| Formula | Case | Theory | Remark | Principal ⁶⁹Ga hyperfine value (smallest in size) [MHz] | Principal ⁶⁹Ga hyperfine value (middle in size) [MHz] | Principal ⁶⁹Ga hyperfine value (largest in size) [MHz] |
|---|---|---|---|---|---|---|
| monoclinic Ga₂O₃ | chlorine incorporated on the oxygen sublattice paired with nitrogen incorporated on the oxygen sublattice (Cl_O–N_O), charge +1, spin 1/2, on the O site with 3 Ga at a mean 1.91 Å and the O site with 3 Ga at a mean 1.87 Å, about C1 symmetry, nucleus: Ga with 3 O at 1.83 to 1.86 Å and 1 N at 1.89 Å, 1.89 Å from the atom with the most spin | DFT-HSE06 | the isotropic part lacks core polarization | -114 | -121 | -123 |
| GaN | tin incorporated on the gallium sublattice paired with a gallium vacancy (Sn_Ga–V_Ga), charge +1, spin 3/2, about Cs symmetry, nucleus: Ga with 4 N at 1.93 to 1.95 Å, 3.91 Å from the atom with the most spin | DFT-HSE06 | the ground state is unsure; the isotropic part lacks core polarization | -29.6 | -32.3 | -33.3 |